DFT results

compound  symmetry  case  method  remark  result
NaCl-type protactinium nitride  -  -  DFT-r2SCAN  -  enthalpy of formation -1.8 eV atom⁻¹
layered perovskite distrontium ruthenate  -  -  DFT-r2SCAN  -  Ru atomic magnetic moment μ(Ru) 1.09 Bohr magnetons
monoclinic silicon arsenide  C2/m  N<sub>As</sub> defect, site 4i at 0.33 0 0.33, in the growth that favours it most  r2SCAN+rVV10 with HSE06 band edges  -  formation energy at the VBM for charge state 0 1.65 eV; formation energy at the VBM for charge state -2 5.51 eV
trigonal Ra<sub>2</sub>SrSe<sub>3</sub>  P-3m1  Br<sub>Se</sub> defect, site 1b at 0 0 0.5, in the growth that favours it most  r2SCAN+rVV10 with HSE06 band edges  -  formation energy at the VBM for charge state +1 -2.76 eV; formation energy at the VBM for charge state 0 0.15 eV
cubic aluminum arsenide  -  O<sub>As</sub> defect  DFT-r2SCAN  -  (+1/0) defect level above the top of the valence band 1.16 eV; (0/-1) defect level above the top of the valence band 1.27 eV
sinoite (disilicon dinitride oxide)  -  H<sub>N</sub> defect  DD-RSH-CAM  -  (+2/0) defect level above the top of the valence band 3.07 eV; (+2/0) defect level below the bottom of the conduction band 5.06 eV; (0/-2) defect level above the top of the valence band 6.14 eV; (0/-2) defect level below the bottom of the conduction band 1.99 eV
orthorhombic Sr<sub>2</sub>CaP<sub>4</sub>  Fdd2  V<sub>Ca</sub><sup>0</sup> defect, Ca-rich  r2SCAN+rVV10  -  unrelaxed defect formation energy 4.93 eV
hexagonal V<sub>5</sub>Ge<sub>3</sub> (0001) surface  P6<sub>3</sub>/mcm  half a plane of V termination above V<sub>3</sub>Ge<sub>3</sub>  DFT-r2SCAN  -  average surface stress (f<sub>xx</sub> + f<sub>yy</sub>)/2 (positive in tension) 2.0 N/m
La3NbO7  C2221  (011) surface, ending in O over O and O  DFT-r2SCAN  -  perpendicular relaxation of the outermost oxygen atoms away from the slab's central plane -0.11 Å
trigonal Gd<sub>2</sub>SnAt<sub>2</sub>  P-3m1  -  r2SCAN+rVV10  -  exfoliation energy normalised by in-plane area 14.1 meV Å⁻²; energy per atom required to isolate a layer from the bulk 48 meV per atom; exfoliation energy for a more favorable stacking order 14.5 meV Å⁻²; monolayer E<sub>vac</sub> − E<sub>VBM</sub> 4.26 eV
Cu2GaAlSe2S2  C2  Ga vacancy  r2SCAN with HSE06 band edges  further charges may be stable  (-2/-3) defect level above the top of the valence band 1.02 eV; (-2/-3) defect level below the bottom of the conduction band 1.16 eV
monoclinic Rb<sub>3</sub>Ac<sub>2</sub>BiS<sub>6</sub>  C2/m  Bi<sub>Ac</sub> defect  r2SCAN+rVV10 with HSE06 band edges  further charges may be stable  (0/-4) defect level above the top of the valence band 2.98 eV; (0/-4) defect level below the bottom of the conduction band 0.78 eV
zinc-blende CdTe  F-43m  As on Te's site next to P on Te's site  DFT-HSE06  -  pairing energy for E<sub>F</sub> at midgap (energy released on pairing) -0.31 eV; pairing energy for E<sub>F</sub> at the CBM (energy released on pairing) -0.31 eV; pairing energy for neutral pair from neutral constituents (energy released on pairing) 0.57 eV
Tb3CuSnS7  P63  Cu on Tb's site, in the growth that favours it most  r2SCAN with HSE06 band edges  further charges may be stable  formation energy at the VBM for charge state -1 2.90 eV; formation energy at the VBM for charge state -2 4.18 eV; formation energy at the VBM for charge state -3 6.98 eV; formation energy at the VBM for charge state -4 9.01 eV
ZnS  F-43m  Ge migration by the interstitial mechanism, zinc-blende, charge +2  DFT-HSE06  The lowest form's or the saddle's largest moves, in the smaller cell and then in HSE06, add up to over 0.8 Å, so HSE06's value is less sure  3D migration barrier 0.48 eV
RbYS2  R-3m  (0001) surface, ending in half a plane of Rb over S  r2SCAN+rVV10  -  surface energy per unit area 0.7 J/m2
orthorhombic lithium metagermanate  Cmc2<sub>1</sub>  Sb<sub>Ge</sub> defect  r2SCAN with HSE06 band edges  further charges may be stable  E<sub>ZPL</sub> (hole capture, initial charge -1) 3.49 eV; lattice relaxation energy for hole capture by the -1 charge state 1.28 eV; ⟨ħω⟩ (h⁺ capture, initial q = -1) 54 meV; HR factor S, lower limit (h⁺ capture, charge state -1) 23.5; classical nonradiative hole-trapping barrier (defect charge -1 before capture) 0.96 eV; emission maximum assuming radiative hole capture by a center of charge -1 2.21 eV
hexagonal LiTaO<sub>2</sub>  P6<sub>3</sub>/mmc  V<sub>Li</sub> defect  r2SCAN with HSE06 band edges  -  (0/-1) defect level above the top of the valence band 0.05 eV; (0/-1) defect level below the bottom of the conduction band 2.64 eV
tetragonal MnPt<sub>2</sub>Cu (001) surface  P4/mmm  2 Pt termination above MnCu  DFT-r2SCAN  -  workfunction 5.5 eV
orthorhombic strontium stannate  Imma  V<sub>Sn</sub> defect  DFT-HSE06  further charges may be stable; The perfect crystal gains by a distortion that a defect or a carrier set off in another calculation, so it is probably unstable at 0 K, and these numbers are for the undistorted form  (0/-4) defect level above the top of the valence band 1.76 eV; (0/-4) defect level below the bottom of the conduction band 1.71 eV
hexagonal Ba<sub>5</sub>As<sub>3</sub> (10-11) surface  P6<sub>3</sub>/mcm  BaAs termination above Ba and, on the other side, Ba termination above As  r2SCAN+rVV10  -  average surface formation energy 0.64 J/m2; mean direction-averaged surface stress (tensile positive) 0.0 N/m
HfV2O7  Pa-3  F on O's site, site 24d at 0.06 0.7 0.41  r2SCAN with HSE06 band edges  further charges may be stable  (+1/0) defect level above the top of the valence band 3.17 eV; (+1/0) defect level below the bottom of the conduction band 0.98 eV
rhombohedral GaCr(BO<sub>3</sub>)<sub>2</sub> (01-12) surface  R-3  half a plane of B<sub>2</sub>O<sub>2</sub> termination above 2 O, from the bulk band edges  DFT-HSE06  -  valence band maximum below the vacuum level 9.2 eV
tetragonal Pb<sub>9</sub>O<sub>4</sub>Br<sub>10</sub> (110) surface  P4/n  half a plane of PbBr termination above Br, from the bulk band edges  r2SCAN+rVV10  -  CBM depth below vacuum 3.6 eV
magnesium metasilicate orthopyroxene  -  V<sub>O</sub> defect, site 8c at 0.17 0.2 0.72  DD-RSH-CAM  further charges may be stable  (+2/0) defect level above the top of the valence band 5.18 eV; (+2/0) defect level below the bottom of the conduction band 4.04 eV
Mg2GaSbN4  Pmn21  Fe on Mg's site  DFT-HSE06  -  (+1/0) defect level above the top of the valence band 1.92 eV; (+1/0) defect level below the bottom of the conduction band 0.72 eV
monoclinic La<sub>2</sub>PdInO<sub>6</sub>  P2<sub>1</sub>/c  V<sub>In</sub><sup>0</sup> defect, In-rich  DFT-r2SCAN  -  unrelaxed defect formation energy 5.92 eV; net magnetic moment change Δμ 3 Bohr magnetons
monoclinic Zn<sub>2</sub>MoO<sub>4</sub>(TeO<sub>3</sub>)  P2<sub>1</sub>  (101) facet, O termination above OTe, MoO, 2 O, ZnO<sub>2</sub> and Zn  DFT-r2SCAN  -  perpendicular relaxation of the outermost oxygen atoms away from the slab's central plane -0.31 Å
rhombohedral Y<sub>2</sub>Rh<sub>3</sub>Ge (0001) surface  R-3m  half a plane of Ge termination above Y  DFT-r2SCAN  -  perpendicular relaxation of the outermost germanium atoms away from the slab's central plane -0.11 Å
orthorhombic Mo<sub>2</sub>RuB<sub>2</sub>  Pnnm  dilute O<sub>B</sub> defect  DFT-r2SCAN  -  E<sub>sol</sub> at the solubility limit 3.70 eV; solute misfit volume 3.2 Å³ per solute atom
monoclinic zirconia  -  La<sub>Zr</sub>–Al<sub>Zr</sub> pair  DFT-HSE06  -  metastable (-1/-2) defect level above the top of the valence band 1.50 eV; metastable (-1/-2) defect level below the bottom of the conduction band 3.71 eV
orthorhombic barium disilicide  -  Al<sub>Si</sub> defect, site 4c at 0.41 0.25 0.59, in the growth that favours it most  r2SCAN with HSE06 band edges  -  midgap formation energy 0.94 eV